Calculated properties

SrBi2Te4 (R-3m)
functional: r2SCAN+rVV10
electron DOS mass m_de: 0.24 m₀
electron effective density of states (Nc) at 300 K: 3e+18 cm⁻³
energy separation to the next conduction band: 0.30 eV
m_h*: 0.67 m₀
m_h* (DOS): 0.81 m₀
N_v at 300 K: 1.8e+19 cm⁻³

CsNiH3 (P6_3/mmc)
functional: DFT-r2SCAN
electron DOS mass m_de: 2.5 m₀
electron effective density of states (Nc) at 300 K: 9.7e+19 cm⁻³
gap to the next-higher conduction band in the same spin channel: 0.00 eV
m_h*: 1.6 m₀
m_h* (DOS): 3.9 m₀
N_v at 300 K: 2e+20 cm⁻³

SiO2 (C2/m)
functional: DFT-r2SCAN
electron DOS mass m_de: 0.66 m₀
electron effective density of states (Nc) at 300 K: 1.3e+19 cm⁻³
energy separation to the next conduction band: 0.74 eV
m_h*: 2.6 m₀
m_h* (DOS): 4.9 m₀
N_v at 300 K: 2.7e+20 cm⁻³

GaSnSbO6 (P-31c)
functional: DFT-r2SCAN
electron DOS mass m_de: 0.22 m₀
electron effective density of states (Nc) at 300 K: 2.6e+18 cm⁻³
energy separation to the next conduction band: 2.90 eV
m_h*: 5.7 m₀
m_h* (DOS): 22 m₀
N_v at 300 K: 2.6e+21 cm⁻³

Sr6N3ClF2 (P-3m1)
functional: DFT-r2SCAN
electron DOS mass m_de: 0.43 m₀
electron effective density of states (Nc) at 300 K: 7e+18 cm⁻³
energy separation to the next conduction band: 0.38 eV
m_h*: 9.1 m₀
m_h* (DOS): 18 m₀
N_v at 300 K: 2e+21 cm⁻³

BaSrCrO4 (P2_1/m)
functional: r2SCAN+U
electron DOS mass m_de: 1.9 m₀
electron effective density of states (Nc) at 300 K: 6.4e+19 cm⁻³
gap to the next-higher conduction band in the same spin channel: 0.13 eV
m_h*: 41 m₀
m_h* (DOS): 19 m₀
N_v at 300 K: 2.1e+21 cm⁻³

LiU3O8 (Amm2)
functional: r2SCAN+U
electron DOS mass m_de: 23 m₀
electron effective density of states (Nc) at 300 K: 2.8e+21 cm⁻³
gap to the next-higher conduction band in the same spin channel: 0.00 eV
m_h*: 21 m₀
m_h* (DOS): 19 m₀
N_v at 300 K: 2e+21 cm⁻³

Ba2CaO2I2 (I4/mmm)
functional: r2SCAN+rVV10
electron DOS mass m_de: 0.93 m₀
electron effective density of states (Nc) at 300 K: 2.2e+19 cm⁻³
energy separation to the next conduction band: 0.00 eV
m_h*: 1.6 m₀
m_h* (DOS): 3.1 m₀
N_v at 300 K: 1.4e+20 cm⁻³

CsIn4Br5 (I4/mmm)
functional: r2SCAN+rVV10
electron DOS mass m_de: 1.6 m₀
electron effective density of states (Nc) at 300 K: 4.9e+19 cm⁻³
energy separation to the next conduction band: 0.00 eV
m_h*: 0.62 m₀
m_h* (DOS): 1.5 m₀
N_v at 300 K: 4.6e+19 cm⁻³

Tl2AgPaS4 (P2/m)
functional: r2SCAN+rVV10
electron DOS mass m_de: 2.6 m₀
electron effective density of states (Nc) at 300 K: 1.1e+20 cm⁻³
energy separation to the next conduction band: 0.09 eV
m_h*: 0.53 m₀
m_h* (DOS): 0.86 m₀
N_v at 300 K: 2e+19 cm⁻³

CsAuPuTe3 (P2_1/m)
functional: r2SCAN+rVV10
electron DOS mass m_de: 5.8 m₀
electron effective density of states (Nc) at 300 K: 3.5e+20 cm⁻³
gap to the next-higher conduction band in the same spin channel: 0.00 eV
m_h*: 2.0 m₀
m_h* (DOS): 3.7 m₀
N_v at 300 K: 1.8e+20 cm⁻³

ErMoB4 (Pbam)
functional: DFT-r2SCAN
electron DOS mass m_de: 1.7 m₀
electron effective density of states (Nc) at 300 K: 5.6e+19 cm⁻³
energy separation to the next conduction band: 0.02 eV
m_h*: 0.47 m₀
m_h* (DOS): 1.6 m₀
N_v at 300 K: 5.3e+19 cm⁻³

Sr2PbBiP (P2_1/m)
functional: r2SCAN+rVV10
electron DOS mass m_de: 0.38 m₀
electron effective density of states (Nc) at 300 K: 6e+18 cm⁻³
energy separation to the next conduction band: 0.66 eV
m_h*: 0.31 m₀
m_h* (DOS): 0.68 m₀
N_v at 300 K: 1.4e+19 cm⁻³

AgBiSnS3 (P21/m)
functional: r2SCAN+rVV10
electron DOS mass m_de: 1.2 m₀
electron effective density of states (Nc) at 300 K: 3.4e+19 cm⁻³
energy separation to the next conduction band: 0.13 eV
m_h*: 0.56 m₀
m_h* (DOS): 1.2 m₀
N_v at 300 K: 3.2e+19 cm⁻³

Sr2Ag2AsP (P-6m2)
functional: DFT-r2SCAN
electron DOS mass m_de: 0.072 m₀
electron effective density of states (Nc) at 300 K: 4.8e+17 cm⁻³
energy separation to the next conduction band: 0.54 eV
m_h*: 0.19 m₀
m_h* (DOS): 0.38 m₀
N_v at 300 K: 5.9e+18 cm⁻³

Tl2CaThTe4 (P2/m)
functional: r2SCAN+rVV10
electron DOS mass m_de: 2.0 m₀
electron effective density of states (Nc) at 300 K: 7e+19 cm⁻³
energy separation to the next conduction band: 0.55 eV
m_h*: 0.33 m₀
m_h* (DOS): 0.33 m₀
N_v at 300 K: 4.9e+18 cm⁻³

LiOsO2F2 (P2_1/c)
functional: DFT-r2SCAN
electron DOS mass m_de: 9.2 m₀
electron effective density of states (Nc) at 300 K: 7e+20 cm⁻³
gap to the next-higher conduction band in the same spin channel: 0.00 eV
m_h*: 2.6 m₀
m_h* (DOS): 12 m₀
N_v at 300 K: 1e+21 cm⁻³

KZnAuSe2 (Cmme)
functional: r2SCAN+rVV10
electron DOS mass m_de: 0.41 m₀
electron effective density of states (Nc) at 300 K: 6.6e+18 cm⁻³
energy separation to the next conduction band: 0.55 eV
m_h*: 0.42 m₀
m_h* (DOS): 0.86 m₀
N_v at 300 K: 2e+19 cm⁻³

C10H21ClCuN3Si (P-1)
functional: r2SCAN+rVV10
electron DOS mass m_de: 2.1 m₀
electron effective density of states (Nc) at 300 K: 7.4e+19 cm⁻³
energy separation to the next conduction band: 0.32 eV
m_h*: 20 m₀
m_h* (DOS): 11 m₀
N_v at 300 K: 9.6e+20 cm⁻³

AgPb4O4Cl (P4/n)
functional: r2SCAN+rVV10
electron DOS mass m_de: 1.6 m₀
electron effective density of states (Nc) at 300 K: 5e+19 cm⁻³
energy separation to the next conduction band: 0.00 eV
m_h*: 0.87 m₀
m_h* (DOS): 1.2 m₀
N_v at 300 K: 3.2e+19 cm⁻³

CsSrHoCl6 (P312)
functional: r2SCAN+rVV10
electron DOS mass m_de: 8.0 m₀
electron effective density of states (Nc) at 300 K: 5.6e+20 cm⁻³
energy separation to the next conduction band: 0.01 eV
m_h*: 12 m₀
m_h* (DOS): 11 m₀
N_v at 300 K: 9.5e+20 cm⁻³

Rb2CaHg2Se4 (C2/m)
functional: r2SCAN+rVV10
electron DOS mass m_de: 0.23 m₀
electron effective density of states (Nc) at 300 K: 2.8e+18 cm⁻³
energy separation to the next conduction band: 0.59 eV
m_h*: 1.0 m₀
m_h* (DOS): 2.2 m₀
N_v at 300 K: 8.3e+19 cm⁻³

Fe3CrSn2(PO4)6 (R3)
functional: r2SCAN+U
electron DOS mass m_de: 14 m₀
electron effective density of states (Nc) at 300 K: 1.4e+21 cm⁻³
gap to the next-higher conduction band in the same spin channel: 0.01 eV
energy of the opposite-spin conduction band minimum above the CBM: 0.46 eV
m_h*: 7.4 m₀
m_h* (DOS): 6.0 m₀

CaAl2C2 (P-3m1)
functional: DFT-r2SCAN
electron DOS mass m_de: 1.3 m₀
electron effective density of states (Nc) at 300 K: 3.8e+19 cm⁻³
energy separation to the next conduction band: 2.66 eV
m_h*: 0.80 m₀
m_h* (DOS): 1.7 m₀
N_v at 300 K: 5.6e+19 cm⁻³